Simulation summary

Sc-doped m-HfO2 (P21/c), 6.25 cat% Sc, with 1.56% compensating O vacancies, Hf30Sc2O63 SQS supercell, one configuration, matched to the polar phase's (001) plane at -3% biaxial strain, own lowest-energy orientation / PBEsol (remark: not checked against measurements) / relative energy with respect to the ferroelectric Pca2_1 film -48.8 meV per formula unit
polar orthorhombic (Pca21) HfO2, clamped to the polar phase's (001) plane at +1% biaxial strain, in its own lowest orientation / RPA@r2SCAN on r2SCAN+rVV10 geometries (remark: not checked against measurements) / relative energy with respect to the ferroelectric Pca2_1 film -4.7 meV per formula unit
Al-doped m-HfO2 (P21/c), 6.25 cat% Al, with 1.56% compensating O vacancies, Hf30Al2O63 SQS supercell, one configuration, matched to the polar phase's (111) plane at -2% biaxial strain, own lowest-energy orientation / HSE06 on r2SCAN+rVV10 geometries (remark: not checked against measurements; the polar phase is strongly distorted; the monoclinic phase is strongly distorted) / relative energy with respect to the ferroelectric Pca2_1 film -20.3 meV per formula unit
antipolar orthorhombic (Pbca) Hf0.5Zr0.5O2 with Ca on 3.12% of the cation sites and compensating vacancies on 1.56% of the O sites, clamped to the polar phase's (001) plane at -2% biaxial strain, in its own lowest orientation, one quasi-random Zr16Hf15CaO63 cell / PBEsol (remark: not checked against measurements) / relative energy with respect to the ferroelectric Pca2_1 film -41.9 meV per formula unit
Si:HfO2 in the antipolar Pbca phase, 6.25 cation% Si, Hf30Si2O64 SQS supercell, one configuration, matched to the polar phase's (001) plane at -2% biaxial strain, own lowest-energy orientation / HSE06 on r2SCAN+rVV10 geometries (remark: not checked against measurements) / relative energy with respect to the ferroelectric Pca2_1 film -2.3 meV per formula unit
t-Hf0.5Zr0.5O2:Ga (P42/nmc) with 6.25% Ga on the cation sublattice and 1.56% charge-compensating V_O on the O sublattice, Hf15Zr15Ga2O63 SQS supercell, one configuration, matched to the polar phase's (001) plane at -1% biaxial strain, own lowest-energy orientation / PBEsol (remark: the same calculation in r2SCAN+rVV10 missed its lab check) / relative energy with respect to the ferroelectric Pca2_1 film 12.6 meV per formula unit
t-ZrO2 (P42/nmc), coherent with the (111) plane of the polar phase at -1% biaxial strain, in its own most stable orientation / HSE06 on r2SCAN+rVV10 geometries (remark: the same calculation in r2SCAN+rVV10 missed its lab check) / relative energy with respect to the ferroelectric Pca2_1 film 27.2 meV per formula unit
t-Hf0.5Zr0.5O2 (P42/nmc), Hf16Zr16O64 SQS supercell, one configuration, matched to the polar phase's (001) plane at -2% biaxial strain, own lowest-energy orientation / HSE06 on r2SCAN+rVV10 geometries (remark: the same calculation in r2SCAN+rVV10 missed its lab check) / relative energy with respect to the ferroelectric Pca2_1 film 43.1 meV per formula unit
Y-doped polar orthorhombic ZrO2 (Pca2₁) with Y on 6.25% of cation sites and charge-compensating vacancies on 1.56% of O sites, Zr30Y2O63 SQS supercell, one configuration, matched to the polar phase's (001) plane at +1% biaxial strain, own lowest-energy orientation / r2SCAN+rVV10 (remark: not checked against measurements) / relative energy with respect to the ferroelectric Pca2_1 film -5.3 meV per formula unit
t-ZrO2:Sr (P42/nmc) with 3.12% Sr on the cation sublattice and 1.56% charge-compensating V_O on the O sublattice, Zr31SrO63 SQS supercell, one configuration, matched to the polar phase's (111) plane at 0% biaxial strain, own lowest-energy orientation / r2SCAN (remark: the same calculation in r2SCAN+rVV10 missed its lab check) / relative energy with respect to the ferroelectric Pca2_1 film 21.7 meV per formula unit
barium-doped ZrO2, antipolar orthorhombic phase (Pbca), 3.12% of cation sites doped, 1.56% of oxygen sites vacant as compensation, Zr31BaO63 SQS supercell, one configuration, matched to the polar phase's (001) plane at +2% biaxial strain, own lowest-energy orientation / PBEsol (remark: not checked against measurements) / relative energy with respect to the ferroelectric Pca2_1 film -23.8 meV per formula unit
Sc-doped polar orthorhombic ZrO2 (Pca2₁) with Sc on 6.25% of cation sites and charge-compensating vacancies on 1.56% of O sites, Zr30Sc2O63 SQS supercell, one configuration, matched to the polar phase's (001) plane at -2% biaxial strain, own lowest-energy orientation / HSE06 on r2SCAN+rVV10 geometries (remark: not checked against measurements) / relative energy with respect to the ferroelectric Pca2_1 film -22.3 meV per formula unit
La-doped polar orthorhombic Hf0.5Zr0.5O2 (Pca2₁) with La on 6.25% of cation sites and charge-compensating vacancies on 1.56% of O sites, Hf15Zr15La2O63 SQS supercell, one configuration, matched to the polar phase's (001) plane at +2% biaxial strain, own lowest-energy orientation / HSE06 on r2SCAN+rVV10 geometries (remark: not checked against measurements) / relative energy with respect to the ferroelectric Pca2_1 film -13.2 meV per formula unit
Y-doped polar orthorhombic Hf0.5Zr0.5O2 (Pca2₁) with Y on 6.25% of cation sites and charge-compensating vacancies on 1.56% of O sites, Hf15Zr15Y2O63 SQS supercell, one configuration, matched to the polar phase's (001) plane at 0% biaxial strain, own lowest-energy orientation / r2SCAN+rVV10 (remark: not checked against measurements) / relative energy with respect to the ferroelectric Pca2_1 film 0.0 meV per formula unit
polar orthorhombic (Pca21) Hf0.5Zr0.5O2 with Ce on 6.25% of the cation sites, clamped to the polar phase's (001) plane at -3% biaxial strain, in its own lowest orientation, one quasi-random Hf15Zr15Ce2O64 cell / HSE06 on r2SCAN+rVV10 geometries (remark: not checked against measurements) / relative energy with respect to the ferroelectric Pca2_1 film -64.6 meV per formula unit
polar orthorhombic (Pca21) ZrO2 with Ti on 6.25% of the cation sites, clamped to the polar phase's (111) plane at -3% biaxial strain, in its own lowest orientation, one quasi-random Zr30Ti2O64 cell / LDA (remark: not checked against measurements) / relative energy with respect to the ferroelectric Pca2_1 film -0.8 meV per formula unit
tetragonal (P42/nmc) HfO2 with Ca on 3.12% of the cation sites and compensating vacancies on 1.56% of the O sites, clamped to the polar phase's (111) plane at +3% biaxial strain, in its own lowest orientation, one quasi-random Hf31CaO63 cell / PBEsol (remark: the same calculation in r2SCAN+rVV10 missed its lab check; the tetragonal cell is distorted, and is tetragonal only on average) / relative energy with respect to the ferroelectric Pca2_1 film 9.8 meV per formula unit
Sc-doped m-Hf0.5Zr0.5O2 (P21/c), 6.25 cat% Sc, with 1.56% compensating O vacancies, Hf15Zr15Sc2O63 SQS supercell, one configuration, matched to the polar phase's (001) plane at +3% biaxial strain, own lowest-energy orientation / LDA (remark: not checked against measurements) / relative energy with respect to the ferroelectric Pca2_1 film -111.2 meV per formula unit
Al-doped polar orthorhombic ZrO2 (Pca2₁) with Al on 6.25% of cation sites and charge-compensating vacancies on 1.56% of O sites, Zr30Al2O63 SQS supercell, one configuration, matched to the polar phase's (001) plane at +2% biaxial strain, own lowest-energy orientation / HSE06 on r2SCAN+rVV10 geometries (remark: not checked against measurements; the polar phase is strongly distorted) / relative energy with respect to the ferroelectric Pca2_1 film -11.8 meV per formula unit
polar orthorhombic (Pca21) ZrO2 with Gd on 6.25% of the cation sites and compensating vacancies on 1.56% of the O sites, clamped to the polar phase's (001) plane at 0% biaxial strain, in its own lowest orientation, one quasi-random Zr30Gd2O63 cell / r2SCAN+rVV10 (remark: not checked against measurements) / relative energy with respect to the ferroelectric Pca2_1 film 0.0 meV per formula unit
Ba-doped m-HfO2 (P21/c), 3.12 cat% Ba, with 1.56% compensating O vacancies, Hf31BaO63 SQS supercell, one configuration, matched to the polar phase's (111) plane at -1% biaxial strain, own lowest-energy orientation / r2SCAN+rVV10 (remark: not checked against measurements) / relative energy with respect to the ferroelectric Pca2_1 film 42.4 meV per formula unit
polar orthorhombic (Pca21) HfO2 with Ce on 6.25% of the cation sites, clamped to the polar phase's (001) plane at -1% biaxial strain, in its own lowest orientation, one quasi-random Hf30Ce2O64 cell / r2SCAN (remark: not checked against measurements) / relative energy with respect to the ferroelectric Pca2_1 film 0.0 meV per formula unit
magnesium-doped HfO2, antipolar orthorhombic phase (Pbca), 3.12% of cation sites doped, 1.56% of oxygen sites vacant as compensation, Hf31MgO63 SQS supercell, one configuration, matched to the polar phase's (111) plane at -2% biaxial strain, own lowest-energy orientation / PBEsol (remark: not checked against measurements) / relative energy with respect to the ferroelectric Pca2_1 film -20.0 meV per formula unit
polar orthorhombic (Pca21) Hf0.5Zr0.5O2 with Mg on 3.12% of the cation sites and compensating vacancies on 1.56% of the O sites, clamped to the polar phase's (111) plane at -2% biaxial strain, in its own lowest orientation, one quasi-random Zr16Hf15MgO63 cell / r2SCAN+rVV10 (remark: not checked against measurements) / relative energy with respect to the ferroelectric Pca2_1 film 0.0 meV per formula unit
monoclinic P21/c HfO2 with uncompensated V_O on 1.56% of the O sites, lattice-matched to the (111) plane of the polar phase at 0% biaxial strain, in its own lowest-energy orientation, Hf32O63 supercell / r2SCAN (remark: not checked against measurements; the monoclinic phase is strongly distorted) / relative energy with respect to the ferroelectric Pca2_1 film 29.4 meV per formula unit
polar orthorhombic (Pca21) HfO2 with Ti on 6.25% of the cation sites, clamped to the polar phase's (111) plane at -1% biaxial strain, in its own lowest orientation, one quasi-random Hf30Ti2O64 cell / PBEsol (remark: not checked against measurements) / relative energy with respect to the ferroelectric Pca2_1 film 0.0 meV per formula unit
gadolinium-doped Hf0.5Zr0.5O2, antipolar orthorhombic phase (Pbca), 6.25% of cation sites doped, 1.56% of oxygen sites vacant as compensation, Hf15Zr15Gd2O63 SQS supercell, one configuration, matched to the polar phase's (001) plane at -2% biaxial strain, own lowest-energy orientation / LDA (remark: not checked against measurements) / relative energy with respect to the ferroelectric Pca2_1 film -42.1 meV per formula unit
aluminum-doped Hf0.5Zr0.5O2, antipolar orthorhombic phase (Pbca), 6.25% of cation sites doped, 1.56% of oxygen sites vacant as compensation, Hf15Zr15Al2O63 SQS supercell, one configuration, matched to the polar phase's (001) plane at -3% biaxial strain, own lowest-energy orientation / LDA (remark: not checked against measurements) / relative energy with respect to the ferroelectric Pca2_1 film -70.8 meV per formula unit
silicon-doped ZrO2, monoclinic P21/c polymorph, 6.25% cation-site doping, Zr30Si2O64 SQS supercell, one configuration, matched to the polar phase's (001) plane at -3% biaxial strain, own lowest-energy orientation / r2SCAN (remark: not checked against measurements) / relative energy with respect to the ferroelectric Pca2_1 film -41.4 meV per formula unit